Computed values

Crystal  Symmetry  Case  Theory  Remark  Result
monoclinic Sr2Bi2O2Se3  C2/m  substitutional As on the Se site (AsSe) (10-fold site), 1 in 9  PBEsol+D3(BJ)  -  computed widest gap near the Fermi level 0.992 eV; computed gap between filled and empty levels 0.000 eV
orthorhombic Zr3GeO  Cmcm  -  HSE06  -  density of states within about 0.2 eV of the Fermi level 0.283 states/eV per atom
LaScAl2  P4/mmm  (110) surface, 10.0 Å film  MGGAC  -  density of states within about 0.2 eV of the Fermi level 0.571 states/eV per atom
rhombohedral NaIrPb2O6  R3  substitutional vanadium on the Pb site (site 1 of 2), 1 in 6  r2SCAN-L  doubtful: it includes the strain energy of another functional's geometry  substitution energy -3.86 eV
orthorhombic HfRhAs  Pnma  (0 0 1) facet, 11.3 Å film  r2SCAN  -  mean distance to the nearest neighbour 2.566 Å; distance between the film's outermost nuclei 9.898 Å; shortest distance between two atoms 2.449 Å
Au2Sn2Sb  Cmc21  (010) surface, 18.8 Å film  PBEsol  -  density of states within about 0.2 eV of the Fermi level 0.422 states/eV per atom
cubic Ti4Co3IrAs4  P-43m  -  PBEsol  doubtful  mean electronic relative permittivity 19.07; long-wavelength refractive index (mean over directions) 4.367
hexagonal La4Zn3Si5  P-6m2  substitutional Al on the Zn site (AlZn) (site 2 of 2), 1 in 9  r2SCAN  doubtful  substitution energy -0.11 eV